Calculated properties

O-deficient site (V_O) with added S close to the a-HfO$_2$/a-In$_3$GaZn$_2$O$_8$ interface, 0.1 Å into the amorphous HfO2 from interface 1; r²SCAN (remark: one site in one model; the glass itself may hold the carrier; the defect moves or rebonds away from this site; includes a wider rearrangement of the stack; its depth differs with its charge; the same calculation in HSE06 missed its lab check); (+6/+4) charge transition level above the VBM of amorphous In$_3$GaZn$_2$O$_8$ 0.43 eV; (+4/0) charge transition level above the VBM of amorphous In$_3$GaZn$_2$O$_8$ 0.73 eV